Within PET-OMAD-S (machine-learned potential), Y₃Ga₂SiGe (#8) is found to have a volume per atom of 21.2 Å3/atom. Within LDA, Ag2CO3 (P21/m) (+2% uniaxial strain along [001], other dimensions held) is found to have a calculated lowest direct band-gap energy E_dir of 1.272 eV.